Computed values

formula & symmetry & theory & volume per atom [A^3/atom] \\
\hline
Zr$_{2}$Co$_{2}$Al intermetallic & Cmmm & r²SCAN & 16.6 \\